First-principles data

Q: What does PET-MAD, by classical dynamics give for CsBaF3 (R3c) (element: F, temperature: 600, vacancies: 2) (remark: an upper limit)?
A: The log₁₀ D*(F) (value or upper bound, 600 K, 2% F vacancies, uMLIP MD) is -6.53 cm²/s and the log₁₀ of the MD-simulated 600 K F ionic conductivity σ (F vacancy fraction 2%, universal MLIP, may be an upper limit) is -1.42 S/cm.